Simulation summary

Ag3 As2 Au1 Cs1 Rb1 (Cm) / HSE06 / mean electron effective mass: 0.30 m_e
Cd3 Se1 Te3 Zn1 (Pmm2) / PBEsol / mean electron effective mass: 0.06 m_e
Nb1 O4 Y1 (C2/m) / optPBE-vdW / mean electron effective mass: 1.24 m_e
Ca1 Cl6 Ge1 Na2 (R3) / PBEsol / mean electron effective mass: 1.32 m_e
Mg4STe3 (Cm) / r2SCAN+SOC / mean electron effective mass: 0.24 m_e
CsRbAg2BrCl3 (Cm) / PBEsol+U / mean electron effective mass: 0.39 m_e
Bi4 Se7 Sn1 (P-3m1) / HSE06 / mean electron effective mass: 0.16 m_e
La3 P3 Se2 Sr3 Te1 (Cm) / PBEsol (remark: doubtful) / mean electron effective mass: 0.36 m_e
Cu1 K1 S1 (Pnma) / SCAN+rVV10 / mean electron effective mass: 0.52 m_e
Br3 Ca2 F1 (Pn-3m) / r2SCAN / mean electron effective mass: 0.64 m_e
Hf1 S6 Zr2 (C2/m) / r2SCAN+D3(BJ) (remark: doubtful) / mean electron effective mass: 0.67 m_e
Cl4 Fr5 H1 (I4/m) / mBEEF / mean electron effective mass: 0.66 m_e
Cu2 Se2 Si1 Te2 Zn1 (C2) / mBEEF / mean electron effective mass: 0.12 m_e
Cu2 Sc1 Te4 Y1 (P2/m) / optPBE-vdW (remark: doubtful: the gap is so narrow that the bands may be inverted) / mean electron effective mass: 0.35 m_e
Ag1 Li1 O4 S1 (I-4) / TM / mean electron effective mass: 0.60 m_e
Cd1 Mg2 O8 Sn2 Zn1 (Imm2) / r2SCAN / mean electron effective mass: 0.27 m_e